DFT results

We ran hybrid DFT (HSE06) on Ag2CuSbTe4(100) surface in I-42m (6.2 Å film) and found that its density of states N(E) averaged over approximately EF ± 0.2 eV is 0.393 states/eV per atom. When Au2Sn(100) surface in I4/mmm (13.0 Å film) is calculated with r2SCAN+SOC, the density of states N(E) averaged over approximately EF ± 0.2 eV is 0.320 states/eV per atom. We ran HISS on a film with its surfaces parallel to the (110) planes of YAu2In (about 7 Å thick) and found that its density of states N(E) averaged over approximately EF ± 0.2 eV is 0.355 states/eV per atom. We ran WC on Mn2Pd6Ag in C2/m (remark: not the ground state) and found that its density of states N(E) averaged over approximately EF ± 0.2 eV is 0.577 states/eV per atom, its spin polarization near the Fermi level is -3.56 % and its largest atomic spin magnetic moment is 4.004 μB. We ran DFT-LDA on K2MgCoH6(11-20) surface in P-3m1 (11.5 Å film) and found that its density of states N(E) averaged over approximately EF ± 0.2 eV is 0.309 states/eV per atom. We ran hybrid DFT (HSE06) on a film with its surfaces parallel to the (110) planes of V2Mo (about 11 Å thick) and found that its density of states N(E) averaged over approximately EF ± 0.2 eV is 0.751 states/eV per atom. When Hf2MoRu(110) surface in P4/mmm (11.4 Å film) is calculated with hybrid DFT (HSE06), the density of states N(E) averaged over approximately EF ± 0.2 eV is 0.864 states/eV per atom. We ran DFT (PBEsol) on VCr7(100) surface in I4/mmm (10.0 Å film) and found that its density of states N(E) averaged over approximately EF ± 0.2 eV is 0.874 states/eV per atom.